Computed values

Q: What does r2SCAN+rVV10 on rescaled r2SCAN geometries give for the P–vacancy complex in W (tungsten) in Pm3̄n (most stable inequivalent W site, P coordinated by 10 W, vacancy formation included, μ_P from P2 gas) (remark: not checked against measurements)?
A: The heat of solution without zero-point correction is -0.10 eV and the ZPE-corrected solution energy (ZPE from r2SCAN) is -0.08 eV.

Q: What does LC-ωPBE-D3(BJ)/SMD//B3LYP-D4 with no outer waters give for the aqueous equilibrium [Co(H2PO4)(H2O)5]²⁺ + H2PO4⁻ ⇌ [Co(H2PO4)2(H2O)4]⁺ + H2O (ligand, in any protonation state: phosphate) (remark: the same calculation in ωB97M-V/SMD missed its lab check; the method's mean absolute error on like measurements is 10.4 log units)?
A: The log K for binding at 25 °C is 11.9.

Task: estimate the LAK on r2SCAN geometries result for a Zn atom (bonded to 4 O; 3.07 Å from the defect) at an O vacancy holding one H (charge -1; as H on metal; the missing O was bonded to 4 Zn; nearest metals Zn at 1.6 Å, Zn at 1.8 Å, Zn at 1.8 Å, Zn at 2.3 Å and Zn at 3.1 Å) in amorphous In-Ga-Zn oxide (In:Ga:Zn = 1:3:6) (remark: such values missed their lab check; a learned potential made the glass; metals trap two of the electrons, and in HSE06 such forms are almost never as stable as charge +1).
Answer: ⁶⁷Zn C_Q 18.3 MHz

Task: estimate the transition-state theory on r2SCAN+rVV10 result for the reaction H(g) + F* → HF(g) (abstraction by a radical) at a surface Ge atom on Ge(111) surface with F termination (1.25 nm² simulation cell) (remark: this method missed its lab check on barriers).
Answer: base-10 logarithm of the per-site rate (s⁻¹, per free site) of barrier crossing from the gas at 1 Torr and 300 °C 3.6, base-10 logarithm of the per-site rate (s⁻¹, per free site) of barrier crossing from the gas at 1 Torr and 400 °C 4.0 and base-10 logarithm of the per-site rate (s⁻¹, per free site) of barrier crossing from the gas at 1 Torr and 500 °C 4.3

Task: estimate the r2SCAN-D4//rev-vdW-DF2 result for the sublimation In2(C7H16NO)2(tBu)4(s) → In2(C7H16NO)2(tBu)4(g) (C7H16NO has SMILES CC(C)(C)NCCC[O-]) (molecular crystal, C2/c, Z = 4 per primitive cell, hypothetical packing taken from the Ga analogue, ordered model of a disordered structure) (remark: the same calculation in rev-vdW-DF2 missed its lab check on differences between like compounds).
Answer: sublimation energy at 0 K without ZPE 149.7 kJ/mol, approximate solid-to-gas enthalpy change at 298 K (static energy change − 2RT) 144.8 kJ/mol and ΔE_disp (D4 part of the static sublimation energy) 109.5 kJ/mol

Task: estimate the HSE06 hybrid DFT result for N on O's site next to N on O's site in rutile GeO2 in P42/mnm (charge 0, spin 1, about C2h symmetry, nucleus: O with 3 Ge at 1.88 to 1.90 Å, 2.47 Å from the atom with the most spin, mean of 2 alike).
Answer: ¹⁷O Fermi contact term 2.77 MHz, anisotropic ¹⁷O hyperfine coupling constant b (A∥ = a + 2b) -0.65 MHz, electric quadrupole interaction constant eQV_zz/h of O-17 7.62 MHz, EFG asymmetry parameter η 0.07, spin-up minus spin-down electron count in the atom's Voronoi cell 0.001 electrons and PAW-sphere s spin population of the atom -0.001 electrons

Task: estimate the TASK on r2SCAN geometries result for GaAlAs₂ (P-4m2) containing 1.4×10²¹ Zn atoms/cm³ in place of 12.5% of the Ga atoms (ordered alloy, neutral dopants in a periodic supercell, undoped r2SCAN lattice parameters, without SOC) (remark: not checked against measurements).
Answer: band velocity at EF normalised to the undoped value after correction for band folding by the dopant array 0.98, spectral weight of the unfolded band at the Fermi surface 84 %, proportion of the band's wavefunction weight on Zn sites at E = EF 5.2 % and host band weight on the substitution site before doping (at the Fermi surface) 1.8 %

Task: estimate the r2SCAN+rVV10 result for a free-standing (011̄1) film of hexagonal La₂O₃, space group P-3m1, 6 cation layers thick (Miller indices referred to a 3.9 × 3.9 × 6.1 Å cell, under +2% biaxial strain, clean surfaces) (remark: not checked against measurements).
Answer: bulk stress σxx at the same strain (x along the 4.01 Å in-plane cell edge, tension positive) 1.85 GPa, in-plane stress σ orthogonal to the 4.01 Å cell vector (bulk reference at the same strain, + tensile, − compressive) 2.12 GPa, bulk shear stress magnitude τ at the same strain (in-plane, along the 4.01 Å cell edge) 0.03 GPa, surface excess stress parallel to the cell edge of length 4.01 Å (positive values indicate tension) 2.22 N/m, surface stress τ transverse to the 4.01 Å unit-cell edge (τ > 0 tensile) 1.09 N/m and absolute value of the shear surface stress τxy with x parallel to the 4.01 Å lattice vector 0.02 N/m

Q: What does HISS give for an O vacancy in amorphous In-Sn oxide (In:Sn = 9:1) (remark: a learned potential made the glass; leaves out levels buried in the valence band; some of its traps are shallow in r2SCAN, and may ionise in a larger cell)?
A: The std. dev. over sites of the occupied defect KS level, charge 0 is 0.45 eV.

Task: estimate the RPBE//r2SCAN+rVV10 result for the reaction Ga(acac)* + Cl* + Hacac(g) → Ga(acac)2* + HCl(g) at a top Ga atom (originally bonded to 3 N and 2 Cl) on GaN(0001), with three Cl for every four top Ga atoms (1.05 nm² cell) (remark: not checked against measurements; a state may be metastable; the polar slab has an unscreened field).
Answer: ligand-uptake reaction energy 2.27 eV

Q: What does optB88-vdW on rev-vdW-DF2 geometries give for an ordered monolayer of the alkyne C12H5F17 (R-C≡CH → RCC* + ½ H2, R = 1H,1H,2H,2H-perfluorodecyl) on clean Cu(100) (Γ = 2.63 molecules nm⁻², 1/cell) (remark: not checked against measurements; noisy by about 0.05 eV)?
A: The work function of the surface without the monolayer is 4.83 eV.

Task: estimate the HSE06 hybrid DFT result for an N vacancy with added OH near the interface of Al2O3 on GaN(0001) (1.5 Å into the GaN from interface 1, the Ga face, (0001), of GaN against Al2O3) (remark: one site in one model; the defect moves or rebonds away from this site; includes a wider rearrangement of the stack; the passivant doesn't stay bonded at the defect; not checked against measurements).
Answer: passivation energy with atoms taken from or released to O₂ and H₂ molecules, EF at mid-gap of GaN (negative exothermic) -2.98 eV and passivation energy using H₂O, liberating 1/2 H₂, negative when exothermic, with EF at gap centre of GaN -0.36 eV